{"compound": "aminated monoclinic HfO2(001) (bridging NH2: 3.8 nm⁻², bridging OH: 3.8 nm⁻²)", "system": "N atom (in F2N; bonded to 2 F, and to N of the surface) of reacted NF3 (split into F2N (on N) and F (on Hf)), surface coverage 0.95 nm⁻²", "method": "r²SCAN on r²SCAN+rVV10 geometries", "remark": "the surface is metastable, as it has a lower form; other products may be lower; less sure, as electrons probably drifted into a level that the hole pulls down", "QTAIM charge of N in the presence of the core hole, including the hole's charge [e]": 0.30, "gain in QTAIM electron population of the adsorbate due to the core hole (exaggerates the charge transfer)": 0.70}
{"compound": "AlN", "system": "lithium-boron pair (Li_Al–B_Al), charge state -2", "method": "r2SCAN", "atoms-in-molecules (AIM) charge of one nitrogen atom 1.0 Å from the defect's center [e]": -2.31, "N Bader charge averaged over 2 atoms located 2.3 Å from the center of the defect [e]": -2.33, "Al Bader charge averaged over 2 atoms located 2.5 Å from the center of the defect [e]": 2.39, "N Bader charge averaged over 2 atoms located 2.6 Å from the center of the defect [e]": -2.35, "Al Bader charge averaged over 2 atoms located 2.6 Å from the center of the defect [e]": 2.39, "atoms-in-molecules (AIM) charge of one nitrogen atom 3.1 Å from the defect's center [e]": -2.32}
{"compound": "GaN(10-10), with one NH2 on each top Ga and one H on each top N", "system": "surface N atom (bonded to 2 H and Ga, and to Hf of the adsorbate; 0.1 Å above the adsorbate-free surface's top heavy atom; one of 2 alike) beside intact adsorbed HfCl4, coverage 1.01 per nm²", "method": "r²SCAN on r²SCAN+rVV10 geometries", "Bader charge on N in the ground state [e]": -1.40, "QTAIM charge of N in the presence of the core hole, including the hole's charge [e]": -1.34}